Simulation summary

| compound | system | theory | remark | log10 θeq of the intact molecule at 250 °C, neglecting reactions |
|---|---|---|---|---|
| a-SiO2 (4.1 OH/nm²) | HfI4 adsorbed on a full inhibitor layer of trimethoxy(propyl)silane (bound by Si(nPr)(OMe)3 + H* → SiC5H13O2* + CH4O; 2.8 per nm²), less one molecule per cell,, 1.45 nm² cell, gas at 10 Pa | transition-state theory on ωB97M-V//r²SCAN+rVV10 | not checked against measurements; one patch of a glass that a learned potential made; the slab has a lower form; with estimated vibrations | 0.0 |